r2SCAN run on MgPtSn2 (P3m1) finished: D_calc = 7.81 g/cm^3, signed distance to the hull of all other phases (positive above) = 13 meV per atom, E_coh = 4.01 eV per atom, density of states at the Fermi level = 0.33 per eV per atom
r²SCAN+U run on FeTi(BO3)2 (R-3) finished: D_calc = 3.96 g/cm^3
r²SCAN+rVV10 run on CuCdAlTe3 (P2221), no spin finished: D_calc = 5.52 g/cm^3, E_coh = 3.21 eV per atom
r2SCAN run on TiIrO4 (P21/c) finished: D_calc = 7.99 g/cm^3, signed distance to the hull of all other phases (positive above) = 31 meV per atom, E_coh = 5.97 eV per atom, density of states at the Fermi level = 0.24 per eV per atom
r²SCAN+U run on ZnCo3Fe8O16 (R3m) finished: D_calc = 5.20 g/cm^3
r2SCAN run on VCrGe2 (Cmmm) finished: D_calc = 6.30 g/cm^3, signed distance to the hull of all other phases (positive above) = 85 meV per atom, E_coh = 4.07 eV per atom, density of states at the Fermi level = 0.43 per eV per atom
r2SCAN run on Magnéli phase V7O13 finished: D_calc = 4.72 g/cm^3, signed distance to the hull of all other phases (positive above) = 1 meV per atom, E_coh = 6.14 eV per atom, density of states at the Fermi level = 0.26 per eV per atom
r2SCAN run on Ti2TcO6 (C2/m) finished: D_calc = 4.57 g/cm^3, signed distance to the hull of all other phases (positive above) = 59 meV per atom, E_coh = 6.34 eV per atom
r2SCAN run on MgTi2Au (Pm) finished: D_calc = 7.55 g/cm^3, signed distance to the hull of all other phases (positive above) = 56 meV per atom, E_coh = 3.97 eV per atom, density of states at the Fermi level = 0.68 per eV per atom
r²SCAN+rVV10 run on NiAu2As2 (P21/c) finished: D_calc = 11.83 g/cm^3, signed distance to the hull of all other phases (positive above) = 89 meV per atom, E_coh = 3.82 eV per atom, density of states at the Fermi level = 0.26 per eV per atom
r2SCAN run on D019 Mg3Sn finished: D_calc = 3.59 g/cm^3, E_coh = 2.21 eV per atom, density of states at the Fermi level = 0.449 per eV per atom
r²SCAN+rVV10 run on YMgAsSe (Pmmn) finished: D_calc = 4.87 g/cm^3, signed distance to the hull of all other phases (positive above) = 65 meV per atom, E_coh = 4.57 eV per atom
r2SCAN run on SrCa2RuH8 (P-3m1) finished: D_calc = 3.13 g/cm^3, signed distance to the hull of all other phases (positive above) = 68 meV per atom, E_coh = 3.21 eV per atom
r²SCAN+rVV10 run on InHfPSe6 (P-1) finished: D_calc = 5.59 g/cm^3, signed distance to the hull of all other phases (positive above) = 68 meV per atom, E_coh = 3.93 eV per atom
r2SCAN run on BaHfAg4 (Pmma) finished: D_calc = 8.36 g/cm^3, signed distance to the hull of all other phases (positive above) = 26 meV per atom, E_coh = 3.47 eV per atom, density of states at the Fermi level = 0.38 per eV per atom
r²SCAN+rVV10 run on Fe2Au5As3 (Cmc21) finished: D_calc = 12.27 g/cm^3, signed distance to the hull of all other phases (positive above) = 215 meV per atom, E_coh = 3.67 eV per atom, density of states at the Fermi level = 0.34 per eV per atom